Computed values

Task: estimate the r2SCAN-D4//ωB97X-D3(BJ) result for the gas-phase dissociation Ta(NtBu)(NMe2)3 → Ta(NMe2)3 + NtBu (remark: not checked against measurements).
Answer: dissociation energy at 0 K 6.09 eV

Q: What does HSE06-D3(BJ)//r2SCAN+rVV10 give for the reaction O-MoOCl3* + NH3 → O-MoOCl2(NH2)* + HCl (co-reactant's ligand exchange; following O-H* + MoOCl4 → O-MoOCl3* + HCl; the grafted Mo is bonded to one O of the surface) on OH-terminated α-cristobalite SiO$_2$(101), 4.9 single SiOH/nm² (periodic surface cell, 1.63 nm²) (remark: not checked against measurements)?
A: The adsorption energy before reaction (negative if bound) is -1.08 eV, the E(separated products) − E(separated reactants) is 0.64 eV and the reaction energy from separated reactants to separated products, best site found is 0.24 eV.

Q: What does B3LYP-D4/C-PCM give for the fourth transition state in the aqueous oxidation of the Si-Si bond of SiHF2-SiH3 (a cluster model of silicon) by HO2⁻ (3 further explicit waters, etchant at 1 mol/L, multistep oxidation; at this point: Si-O forms, Si-Si breaks and O-O breaks)?
A: The Si–Si distance to the leaving group is 2.464 Å and the imag. freq. (abs. value) is 354 cm^-1.

Task: estimate the rev-vdW-DF2 result for surface decomposition of CH$_3$NCH* to CH$_2$NCH* + H* on the Si termination of NiSi$_2$(111).
Answer: length of the breaking C-H bond in the transition state 1.72 Å, imaginary frequency of the transition state (magnitude, rigid slab) 639 cm^-1, q$_{ads}$(TS), net Bader charge -1.63 e and ZPE correction to E$_a$,fwd -0.15 eV

Task: estimate the detailed balance with unit sticking on optB88-vdW//rev-vdW-DF2 result for Mo(CH$_2$CHCHCH$_2$)$_3$_ads on molybdenum (110) (remark: the same calculation in rev-vdW-DF2 missed its lab check on binding energies; some starts fell apart, so it may be short-lived).
Answer: common logarithm of the desorption rate coefficient k$_{des}$ in s⁻¹ at 200 °C -45.8, common logarithm of the desorption rate coefficient k$_{des}$ in s⁻¹ at 300 °C -34.6 and common logarithm of the desorption rate coefficient k$_{des}$ in s⁻¹ at 400 °C -26.7

Q: What does r2SCAN give for an O atom (neighbours Ga at 1.86 Å (which has 3 O), Zn at 1.89 Å (4 O), In at 2.12 Å (5 O); 2.38 Å from the defect) at an O vacancy holding one H (charge -1; as H on metal; the missing O was bonded to 2 In and 1 Ga; nearest metals In at 2.0 Å, In at 2.3 Å, Ga at 2.4 Å, Ga at 3.0 Å and Zn at 3.5 Å) in amorphous mixed oxide of indium, gallium and zinc in the atomic proportions 3:1:2 (remark: not checked against measurements; a learned potential made the glass; metals trap two of the electrons, and in HSE06 such forms are almost never as stable as charge +1; without the cell's charged background, about 0.2 eV higher per unit of positive charge; with the core hole its sign may differ)?
A: The initial-state O 1s core-level binding energy shift relative to the O average in the defect-free film is -0.40 eV and the initial-state O 1s core-level binding energy shift relative to the same atom in the defect-free structure is -0.90 eV.

Q: What does ωB97M-V/C-PCM//B3LYP-D4 with no outer waters give for the aqueous ligand substitution [VF$_5$(OH)]⁻ + HF → [VF$_6$]⁻ + H$_2$O (remark: not checked against measurements, and ωB97M-V/SMD's mean absolute error on binding constants is 8.1 log units)?
A: The log10 equilibrium constant (25 °C) is 3.7.

Task: estimate the harmonic transition-state theory on rev-vdW-DF2 result for the reaction Co(cyclo[CCHCHCHCH])(CO)2* → Co(CO)2* + cyclo[CCHCHCHCH]* on Co/Si-terminated CoSi(100) (remark: this method missed its lab check on barriers; the barrier may be far too high, as the path may not begin at the reactant's lowest pose; only an estimate, as no saddle converged).
Answer: log10 of the forward rate coefficient in s⁻¹ at 200 °C 5.2, log10 of the forward rate coefficient in s⁻¹ at 300 °C 6.8, log10 of the forward rate coefficient in s⁻¹ at 400 °C 7.9 and log10(k$_{rev}$/s⁻¹) at 300 °C, per site at unit coverages 7.2

Q: What does PBE0-D3(BJ)//ωB97X-D3(BJ) give for the gas-phase dissociation GeMe2(vinyl) → GeMe(vinyl) + CH3 (remark: not checked against measurements)?
A: The dissociation energy at 0 K is 2.07 eV.

Q: What does RPBE//rev-vdW-DF2 give for the bond scission step c-[C(CH$_3$)(SiI$_3$)CHCHCHCH]* → c-[C(CH$_3$)(SiI$_2$)CHCHCHCH]* + I* on the Sc/Si termination of ScSi(010) (lattice constants c < a < b) (remark: it probably has a faster way to split; no saddle, as the path falls straight to the products; a reactant or product has no intact minimum)?
A: The highest energy on the proposed pathway, relative to the vapor-phase reactant is -1.48 eV.

Task: estimate the RPBE result for diffusion of the Mo self-interstitial along the (112)[1-10] symmetric tilt grain boundary in C11b MoSi2 (remark: not checked against measurements; a path might leave an antisite behind).
Answer: migration energy along [11$\bar{1}$] 2.59 eV, lowest-direction migration energy relative to bulk 0.94 eV and migration barrier in the easiest direction minus the bulk's, plus the segregation energy -4.72 eV

Task: estimate the PBEsol on r2SCAN geometries result for Al substituted at the Cu position in non-crystalline Cu$_{50}$Ta$_{50}$ (site average) (remark: not checked against measurements; a learned potential made the glass; only 2 sites gave a value; sites were chosen for an easy hop of the host's atom).
Answer: defect-pair binding energy with a neighbouring V_Cu (positive: attractive, negative: repulsive) 0.10 eV and E$_m$ (hop into adjacent Cu vacancy) 0.60 eV